DFT results

Within r2SCAN+D3(BJ), Pt_Ta in 2Ha-TaSe2 (1 of 8 replaced) (remark: doubtful: the cells may differ in a second way, such as a distortion that only some of them made, so their differences needn't come from the stated change) is found to have a DOS within ~0.4 eV of EF of 0.398 states/eV per atom.